Simulation summary

Task: estimate the r²SCAN+rVV10 result for Fe3In2Si4 (space group Cmcm).
Answer: DOS near EF (about ±0.4 eV) 0.376 states/eV per atom